DFT results

We ran B3LYP-D4/C-PCM on the third transition state in the aqueous cleavage of the Ge-Sn bond of GeF3-SnH3 (a cluster model of GeSn) by water (3 further explicit waters, in pure water, associative path; at this point: H transfer) and found that its length of the Ge–Sn bond to the leaving group is 5.431 angstrom and its imaginary frequency magnitude is 574 1/cm.
We ran ωB97M-V//ωB97X-D3(BJ) on the gas-phase EI fragmentation pathway GaFCl₂ + e⁻ → GaCl₂ + F⁺ + 2e⁻ (remark: not checked against measurements) and found that its thermodynamic energy threshold E_thr at 0 K is 22.57 eV.
When wurtzite AlN with Sc on 8.33% of the cation sites ((0001) film at +3% biaxial strain, one quasi-random Al44Sc4N48 cell, single domain) is calculated with r2SCAN+rVV10 (remark: not checked against measurements), the piezoelectric stress coefficient e33 is 2.49 C/m2, the piezoelectric stress coefficient e31 is -0.50 C/m2, the piezoelectric stress coefficient e15 is -0.10 C/m2 and the substrate-clamped piezoelectric coefficient (e31,f) is -1.65 C/m2.
We ran r2SCAN with semicore states on an O atom (bonded to 2 In and 1 Zn at 1.94 to 2.17 Å) in a-InGaZnO₄ (defect-free, quenched sample 1) (remark: such values missed their lab check; a learned potential made the glass) and found that its ¹⁷O NMR quadrupolar coupling parameter C_Q is 4.59 MHz.
We ran transition-state theory on ωB97M-V//r2SCAN+rVV10 on MoO2Cl2 adsorbed on a full inhibitor layer of benzotriazole (bound by benzotriazole + OH* → C6H4N3* + H2O; 3.6 per nm²), less one molecule per cell, on a-Al₂O₃ with a surface OH coverage of 7.2 per nm² (1.11 nm² cell) (remark: not checked against measurements; one patch of a glass that a learned potential made; the slab has a lower form; with estimated vibrations) and found that its activation energy for molecular desorption from the Arrhenius equation at 400 °C is 1.27 eV, its common logarithm of k_des in s⁻¹ for the molecularly adsorbed species leaving intact at 250 °C is 6.1, its common logarithm of k_des in s⁻¹ for the molecularly adsorbed species leaving intact at 400 °C is 8.9 and its common logarithm of k_des in s⁻¹ for the molecularly adsorbed species leaving intact at 550 °C is 10.6.
When the gas-phase dissociative ionization e⁻ + TaO(OH)2 → Ta(OH)2⁺ + O + 2 e⁻ is calculated with ωB97M-V//ωB97X-D3(BJ) (remark: not checked against measurements; a ground state's spin is unsure), the thermodynamic energy threshold E_thr at 0 K is 14.73 eV.
When an O atom (in C2H6HfO2; bonded to C and Hf, and to Hf of the surface) of the adsorbed product of the step O-H* + O-Hf(OMe)3* → (O)2Hf(OMe)2* + MeOH (earlier: Hf(OMe)4 monomer binds at O-H and loses OMe as MeOH) on hydroxylated m-HfO₂(-111) with terminal and bridging OH coverages of 2.3 and 2.3 nm⁻² (coverage 0.76 per nm²) is calculated with PBEsol ΔSCF on r2SCAN+rVV10 geometries (remark: not checked against measurements; the product may have lower forms), the O 1s core-electron binding energy shift (ΔCEBE) relative to O bonded to both C and Hf in gas-phase tetramethoxyhafnium is -0.48 eV.
When gaseous PO2(OH)⁺ (doublet, cation of: hydroxodioxophosphorus) is calculated with ωB97X-D3(BJ), the smallest phosphorus–oxygen internuclear separation (central atom to ligand) is 1.432 angstrom, the longest center-to-ligand P–O distance is 1.549 angstrom, the minimum bond angle θ(O–P–O) is 107 degrees and the largest oxygen–phosphorus–oxygen bond angle is 132 degrees.
We ran r2SCAN+rVV10 on the reaction SiH4(g) + H* → SiH3* + H2(g) (exchange with a surface group; the molecule's Si atom gives one of its own H atoms to the leaving group, and takes the surface's) at a surface Si atom on H-covered Si(001)-2×1, with one C atom just under the site (2.36 nm² cell) and found that its d(Si–Si) at the TS (bond formed) is 3.55 angstrom, its transition-state interatomic distance of the Si–H bond made in the reaction is 2.85 angstrom, its d(H–H) at the TS (bond formed) is 1.13 angstrom, its TS bond length r(Si–H), shortest of 3 bonds broken in the reaction is 1.50 angstrom, its length of the longest of 3 scissile Si–H bonds in the TS geometry is 1.65 angstrom and its lower bound on the imaginary frequency of the transition state is 1052 1/cm.
We ran transition-state theory with Eckart tunneling on PBE0-D3(BJ)//ωB97X-D3(BJ) on the gas-phase reaction SiCl(CH3)3 + B(OH)(OSiH3)2 → Si(CH3)3(OB(OSiH3)2) + HCl (second reactant: a molecular model of boron's hydroxyl; surface modeled: silica) (remark: not checked against measurements) and found that its log₁₀ of the rate coefficient in cm³ molecule⁻¹ s⁻¹ at 100 °C in the high-pressure limit is -32.3, its log₁₀ of the rate coefficient in cm³ molecule⁻¹ s⁻¹ at 200 °C in the high-pressure limit is -28.7, its log₁₀ of the rate coefficient in cm³ molecule⁻¹ s⁻¹ at 300 °C in the high-pressure limit is -26.4 and its log₁₀ of the rate coefficient in cm³ molecule⁻¹ s⁻¹ at 400 °C in the high-pressure limit is -24.8.
We ran rev-vdW-DF2 on BI₃* on Cu(111) (remark: this method missed its lab check; some starts fell apart, so it may be short-lived) and found that its surface binding energy of the adsorbate, E_b (negative if bound) is -1.91 eV and its formation energy E_f with respect to gaseous HI, BH₃ and H₂ is -3.61 eV.
When an F atom (bonded to Si of the surface) of reacted SiF4 (split into F3Si (on Co) and F (on Si)) on clean CoSi₂(111) with the surface stacking sequence Si/Co/Si (coverage 0.91 per nm²) is calculated with r2SCAN on r2SCAN+rVV10 geometries (remark: other products may be lower), the Bader atomic charge q(F) in the electronic ground state is -0.85 e, the Bader atomic charge q(F) in the core-hole final state, hole charge counted is -0.08 e and the number of electrons gained by the adsorbate on core-hole formation from Bader analysis, which overestimates the charge transfer is 0.30.
We ran scalar-relativistic PBE0 on a pair of neutral Ar and As atoms in vacuum (lowest electronic state found, head-on collision, by centre-of-mass energy) (remark: not checked against measurements) and found that its r_min at 1000 eV is 0.523 angstrom and its r_min at 3000 eV is 0.3491 angstrom.
We ran r2SCAN+rVV10 on wurtzite-structure GaN with 25% of its cation sites occupied by Er (stress-free, one quasi-random Ga36Er12N48 cell) (remark: not checked against measurements) and found that its √(C_33^D/ρ) is 6.23 km/s.
We ran ωB97M-V//ωB97X-D3(BJ) on electron-induced dipolar dissociation (DD) of an isolated Al(OH₂) molecule into [H₂O]⁺ and Al⁻ (remark: not checked against measurements; a structure keeps a stray imaginary mode; the neutral has a lower form) and found that its thermodynamic energy threshold E_thr at 0 K is 12.47 eV.
We ran harmonic transition-state theory on RPBE//rev-vdW-DF2 on the elementary step CHCHCHC* + * → CHCHC* + CH* on Rh(111) and found that its log10 k_fwd (s⁻¹) at 200 °C is 3.4, its log10 k_fwd (s⁻¹) at 300 °C is 5.1, its log10 k_fwd (s⁻¹) at 400 °C is 6.3 and its lg(k_rev/s⁻¹) at 300 °C, site-normalised, unit coverages is 4.5.
When polar orthorhombic (Pca21) ZrO2 with Al on 6.25% of the cation sites and Ta on 6.25% of the cation sites ((001) film at -2% biaxial strain, one quasi-random Zr28Al2Ta2O64 cell) is calculated with HSE06 on r2SCAN+rVV10 geometries (remark: not checked against measurements), the calculated energy band gap (counting any defect levels) is 5.25 eV.
When Fᵢ diffusion in tetragonal NbAl₃ (space group I4/mmm, No. 139) (at the highest saddle for diffusion within the (001) plane, F next to 2 Al) is calculated with r²SCAN (remark: rough, from a coarse k-mesh), the relaxation volume is 13.0 Å3.
When a C dopant on an Al site in wurtzite AlN (charge -1, C relaxed off the site, no free-carrier scattering, 1e20 defects/cm³, averaged over directions) is calculated with r2SCAN + T-matrix and Boltzmann transport (remark: this method missed its lab check on dopants that give free carriers; the defect's scattering is probably a little low), the LTC at 300 K with a 20 nm boundary MFP is 27.3 W m-1 K-1, the LTC at 300 K with a 100 nm boundary MFP is 56.9 W m-1 K-1 and the LTC at 300 K with a 1000 nm boundary MFP is 106 W m-1 K-1.
When the gas-phase ligand exchange Ir(EtCp)(chd) + AlH3 → IrH(chd) + AlH2(EtCp) (chd: 1,3-cyclohexadiene) is calculated with transition-state theory with Eckart tunneling on ωB97M-V//ωB97X-D3(BJ) (remark: not checked against measurements; in ωB97M-V at 300 °C it's limited by the products' separation, so only an upper bound), the log₁₀ reaction probability per collision (100 °C, high-pressure limit) is -20.5, the log₁₀ reaction probability per collision (200 °C, high-pressure limit) is -15.6, the log₁₀ reaction probability per collision (300 °C, high-pressure limit) is -12.4 and the log₁₀ reaction probability per collision (400 °C, high-pressure limit) is -10.1.
We ran ωB97M-V//r2SCAN+rVV10 on HfBr4 adsorbed on amorphous Si2N2O with 1.7 NH2, 3.4 OH and 3.4 NH per nm² (coverage 0.85 per nm², intact) (remark: not checked against measurements; one small patch, and a learned potential made the glass; the surface is metastable, as it has a lower form) and found that its adsorption energy, negative when adsorption is favourable is -1.89 eV.
We ran B2GP-PLYP-D3(BJ)//ωB97X-D3(BJ) on gaseous Co(MeCp)2 (name: bis(methylcyclopentadienyl)cobalt) (remark: not checked against measurements) and found that its EA_v is 0.39 eV, its electron affinity E(optimized neutral) − E(optimized anion) is 0.73 eV and its E(neutral) − E(anion) at the anion's equilibrium geometry is 1.33 eV.
We ran HSE06 ΔSCF on r2SCAN geometries on N on O's site in HfSiO4 (space group I41/amd) (charge -1, atom: Si with 1 N at 1.64 Å and 3 O at 1.64 to 1.65 Å, 1.6 Å from the defect) (remark: such values missed their lab check; the frozen core may make Si's shifts 10 to 20% too large) and found that its binding-energy shift of the Si 2p photoemission peak from its position in the defect-free material is -1.28 eV.
When the aqueous cleavage of the Si-N bond of SiF3-N(SiH3)2 (a cluster model of silicon nitride) by water (helped by ethylenediamine) (3 further explicit waters, etchant at 1 mol/L, associative path) is calculated with LC-ωPBE-D3(BJ)/SMD//B3LYP-D4 (remark: this method missed its lab check), the ΔG(INT4) vs. separated reactants (adduct, 25 °C) is -39.4 kJ/mol, the relative free energy ΔG of the Si–N bond-breaking transition state TS5 at 25 °C (separated reactants taken as zero) is -33.6 kJ/mol and the relative free energy of the product complex (PC) at 25 °C, with the sum of the isolated reactants set to zero is -83.5 kJ/mol.
We ran r2SCAN+rVV10 on an AbA BcB-stacked MoSe₂ bilayer at 0° twist (under a vertical pressure of 2 GPa, sites lettered from the bottom, anions in capitals) (remark: not checked against measurements) and found that its VBM at Γ relative to the vacuum level above is -5.249 eV, its layer 1 character of the valence-band maximum (bottom layer = 1) is 46 %, its layer 2 character of the valence-band maximum (bottom layer = 1) is 54 %, its K-point conduction-band minimum (CBM) measured from the upper-surface vacuum level is -4.094 eV, its projected weight of the lowest-energy conduction band state on layer 1 from the bottom is 100 % and its projected weight of the lowest-energy conduction band state on layer 2 from the bottom is 0.00 %.
When a P–vacancy defect pair (P_Si–Va_N) in β-Si₃N₄ (charge 0, on the N site with 3 Si at 1.73 to 1.74 Å) is calculated with r²SCAN (remark: such values missed their lab check; the frozen core may make Si's shifts 10 to 20% too large), the initial-state Si 2p BE shift vs. pristine bulk (one atom at 2.2 Å from the defect center, lower-valued of 2 distinct environments there) is -0.14 eV, the initial-state Si 2p core-level shift (CLS, binding-energy scale) from pristine bulk for one atom in the shell 2.2 Å from the defect center, higher in value of the shell's 2 site classes is -0.01 eV, the initial-state Si 2p core-level shift ΔE_B with respect to the perfect crystal for the atom at 3.0 Å from the defect centre is 0.18 eV, the initial-state Si 2p core-level shift ΔE_B with respect to the perfect crystal for the atom at 3.2 Å from the defect centre is 0.12 eV, the initial-state Si 2p core-level shift ΔE_B with respect to the perfect crystal for the atom at 3.5 Å from the defect centre is 0.02 eV and the initial-state Si 2p core-level shift ΔE_B with respect to the perfect crystal for the atom at 3.7 Å from the defect centre is -0.10 eV.
We ran r2SCAN+rVV10 on the etch step *MoOCl + *Cl → MoOCl2(g) (the Mo is an adatom, and takes Cl from the terrace) on Mo(110) at a terrace loading of 3.6 Cl/nm² (1.12 nm² cell) (remark: the open-shell product is less sure) and found that its ZPE correction to the reaction energy with products fully separated is -0.04 eV.
When the wet-etch step in which aqueous OH⁻ breaks the Si-H bond of the silicon model cluster SiH(SiH₃)₂-H (4 further explicit waters, etchant at 1 mol/L, an alternative to the lowest path found, associative path) is calculated with LC-ωPBE-D3(BJ)/SMD//B3LYP-D4 (remark: this method missed its lab check), the Δ‡G at 25 °C (greatest increase from the reactants or any preceding local minimum) is 77.0 kJ/mol.
We ran PBEsol on a (001) superlattice of rutile TiO2 and SnO2 (5 and 1 cation planes in turn, stress-free, space group Cmcm, the ideal rutile cell's axes a ≤ b) (remark: the same calculation in PBEsol on the r2SCAN+rVV10 structure missed its lab check; the rutile cell can't hold a distortion that may lower it) and found that its aa component of the electronic dielectric tensor is 6.54, its high-frequency relative permittivity ε_∞ in the b direction is 6.54 and its ε_∞ (E ∥ c) is 7.74.
We ran harmonic transition-state theory on r2SCAN+rVV10//rev-vdW-DF2 on the reaction SiH2OCH(CH2N(CH3)2)(CH3)* → SiHOCH(CH2N(CH3)2)(CH3)* + H* on Si-terminated NiSi2(111) (remark: the same calculation in rev-vdW-DF2 missed its lab check on barriers) and found that its log10 k_fwd (s⁻¹) at 200 °C is 2.6, its log10 k_fwd (s⁻¹) at 300 °C is 4.5, its log10 k_fwd (s⁻¹) at 400 °C is 5.8 and its lg(k_rev/s⁻¹) at 300 °C, site-normalised, unit coverages is 6.2.
When Na on Mg's site next to a vacancy of Mg in MgO (space group Fm-3m) (in its lowest form at each charge) is calculated with DD-r2SCAN (remark: the supercell may bias an open shell's anisotropy; not checked against measurements), the min. slope of formation energy vs. (001) biaxial tensile strain across orientational variants of the defect, q = +1, E_F = VBM is -147 meV/%, the largest (most positive) strain derivative of the formation energy among defect orientations, (001) biaxial tension, charge state +1, Fermi level at the valence band maximum is -124 meV/%, the strain sensitivity of the defect formation energy under [110] uniaxial tensile stress, signed minimum over orientations (q = +1, Fermi level at VBM) is -69 meV/% and the strain coefficient of the formation energy (tension positive) for uniaxial loading along [110] with free lateral relaxation, most positive over orientations, charge +1, Fermi level at E_V is -50 meV/%.
When an O atom (bonded to 3 In and 1 Zn at 1.98 to 2.17 Å) in amorphous In-Ga-Zn-O (In:Ga:Zn = 5:1:3) (defect-free, quenched sample 4) is calculated with HSE06 on r2SCAN geometries (remark: such values missed their lab check; a learned potential made the glass), the ¹⁷O NMR quadrupolar coupling parameter C_Q is 1.87 MHz.